DFT results

[a hydrogen-like model (on r2SCAN's band mass)] ordered Cd₀.₇₅Zn₀.₂₅Te (I4̄2m), Li interstitial (Liᵢ) (remark: a hydrogen-like estimate): donor CTL below the CB minimum = 0.01 eV, depth of the defect's deepest level from the nearer band edge = 0.01 eV
[r2SCAN+rVV10, against HSE06's band edges] Ag₂CdS₂Se₂Sn (C2), substitutional Ge on the S site (Ge_S): donor CTL below the CB minimum = 0.80 eV, depth of the defect's deepest level from the nearer band edge = 0.22 eV, defect PL peak position = 0.63 eV, classical barrier for nonradiative carrier capture = 0.61 eV
[a hydrogen-like model (on r2SCAN's band mass)] 4H-CSi, substitutional As on the Si site (As_Si) (remark: a hydrogen-like estimate): donor CTL below the CB minimum = 0.05 eV, depth of the defect's deepest level from the nearer band edge = 0.05 eV
[r2SCAN+rVV10, against HSE06's band edges] MgHgTe2 (R3m), interstitial Be: donor CTL below the CB minimum = 0.25 eV, depth of the defect's deepest level from the nearer band edge = 0.25 eV
[r2SCAN, against HSE06's band edges] Hf₂Lu₂O₇ (C2/m), Zn interstitial (Znᵢ): donor CTL below the CB minimum = 1.93 eV, acceptor charge transition level referenced to the VBM = 5.08 eV, depth of the defect's deepest level from the nearer band edge = 1.93 eV
[r2SCAN, against HSE06's band edges] kesterite BeCu₂Se₄Sn, N interstitial (Nᵢ): donor CTL below the CB minimum = 0.77 eV, acceptor charge transition level referenced to the VBM = 0.77 eV, depth of the defect's deepest level from the nearer band edge = 0.43 eV
[r2SCAN, against HSE06's band edges] CuLaOSe (P4/nmm), substitutional Ni on the Cu site (Ni_Cu): donor CTL below the CB minimum = 2.00 eV, depth of the defect's deepest level from the nearer band edge = 1.31 eV, dopant acceptor ionization energy EA − EV = 1.31 eV
[r2SCAN+rVV10, against HSE06's band edges] Ag₃Hg₂In₃Te₈ (P4̄), Ni interstitial (Niᵢ): donor CTL below the CB minimum = 0.19 eV, depth of the defect's deepest level from the nearer band edge = 0.19 eV
[a hydrogen-like model (on r2SCAN+rVV10's band mass)] BiGa₂P (I4̄2d), Al interstitial (Alᵢ) (remark: a hydrogen-like estimate): donor CTL below the CB minimum = 0.00 eV
[r2SCAN, against HSE06's band edges] As₄BeGe₂Zn (I4̄2m), B interstitial (Bᵢ): donor CTL below the CB minimum = 0.03 eV, depth of the defect's deepest level from the nearer band edge = 0.03 eV
[r2SCAN+rVV10, against HSE06's band edges] Ag₂GeHgSTe₃ (Cm), substitutional Ru on the Ag site (Ru_Ag): donor CTL below the CB minimum = 0.10 eV, depth of the defect's deepest level from the nearer band edge = 0.10 eV
[r2SCAN, against HSE06's band edges] MgSSeZn (P3m1), substitutional Sn on the Se site (Sn_Se): donor CTL below the CB minimum = 1.66 eV, depth of the defect's deepest level from the nearer band edge = 1.43 eV
[r2SCAN, against HSE06's band edges] N₂O₃Zr₃ (Cmcm), substitutional Cr on the Zr site (Cr_Zr): donor CTL below the CB minimum = 2.69 eV, acceptor charge transition level referenced to the VBM = 1.83 eV, depth of the defect's deepest level from the nearer band edge = 1.83 eV
[r2SCAN+rVV10, against HSE06's band edges] Ge₂Se₆Si (C2/c), substitutional Co on the Si site (Co_Si): donor CTL below the CB minimum = 1.81 eV, acceptor charge transition level referenced to the VBM = 0.72 eV, depth of the defect's deepest level from the nearer band edge = 0.72 eV
[r2SCAN, against HSE06's band edges] inverse spinel Zn2SnO4 (Imma), interstitial S: donor CTL below the CB minimum = 0.80 eV, depth of the defect's deepest level from the nearer band edge = 1.27 eV
[r2SCAN, against HSE06's band edges] Sc2TiO5 (Cmc21), Ti vacancy: donor CTL below the CB minimum = 3.70 eV, acceptor charge transition level referenced to the VBM = 1.62 eV, depth of the defect's deepest level from the nearer band edge = 2.37 eV